Computed values

Within PBEsol, the (010) surface of ordered In₀.₇₅Ga₀.₂₅P₀.₇₅Sb₀.₂₅ (space group Amm2) (d_slab = 20.9 Å) is found to have a calculated smallest direct gap of 0.176 eV. Within PET-OMAD-S (machine-learned potential), the (100) surface of Ga3N2P (space group Imm2) (6.8 Å film) is found to have a surface energy of 1.08 J/m2. Within PBEsol+D3(BJ), the (010) surface of Bi₃InTe₆ (space group Cmc2₁) (d_slab = 7.6 Å) (remark: doubtful: it includes the strain energy of another functional's geometry) is found to have a surface energy of 0.51 J/m2. Au₄In₅Pd₂Sn₃ (space group P1) was studied in r2SCAN (remark: doubtful: it includes the strain energy of another functional's geometry), where its formation energy equals -0.28 eV/atom.